Task: estimate the HSE06 hybrid DFT result for a pair made of interstitial hydrogen and a magnesium-on-titanium substitution in antiferrodistortive SrTiO3 (charge 0, spin 1/2, about C1 symmetry, nucleus: Ti with 6 O at 1.85 to 2.08 Å, 2.02 Å from the atom with the most spin) (remark: this charge is never the stable one; some of the distortion may be the host's own).
Answer: ⁴⁷Ti hyperfine matrix eigenvalue with the smallest absolute value 3.24 MHz, principal value of A(⁴⁷Ti) with the second-largest magnitude 3.94 MHz, principal titanium-47 hyperfine parameter of greatest magnitude 4.16 MHz and core correction A_1c to the isotropic ⁴⁷Ti HFCC -1.54 MHz

Q: What does HSE06 hybrid DFT give for a cobalt-on-titanium substitution in anatase TiO2 (charge -1, spin 2, about Cs symmetry, nucleus: Ti with 6 O at 1.92 to 1.99 Å, 3.7 Å from the atom with the most spin) (remark: hardly checked against measurements for such a metal)?
A: The ⁴⁷Ti hyperfine matrix eigenvalue with the smallest absolute value is -0.73 MHz, the principal value of A(⁴⁷Ti) with the second-largest magnitude is -0.86 MHz, the principal titanium-47 hyperfine parameter of greatest magnitude is -1.72 MHz and the core correction A_1c to the isotropic ⁴⁷Ti HFCC is 0.27 MHz.